Calculated properties

compound  space group  system  theory  remark  result
CuAu-type IrNb  -  -2% uniaxial strain along [001]  MN12-L  -  reflectance at 589 nm 54.78 %; refractive index at 589 nm 4.710; extinction coefficient at 589 nm 3.009; refractive index at 193 nm 1.389; extinction coefficient at 193 nm 2.830
tetragonal MoTaN  P4/nmm  +2% uniaxial strain along [001]  PBEsol  doubtful: two programs disagree under PBEsol  reflectance at 589 nm 47.11 %; extinction coefficient at 589 nm 2.523; extinction coefficient at 193 nm 2.281